{"compound": "W substituting for Co at the coincidence interface of Si-terminated CoSi2(111) with N-terminated WC-type TaN(0001)", "system": "one solute atom per 0.86 nm², matched at 7:12 surface cells, rotated by 10.9°, TaN strained by -2.2% and -2.2%", "method": "RPBE", "remark": "not checked against measurements; an idealized interface, with no sites tried inside the TaN; a lower structure may exist; the clean interface may be only metastable", "segregation energy from its most stable form, off the lattice sites beside an empty Co site, in bulk CoSi2 (negative if bound) (most stable site) [eV]": -2.48}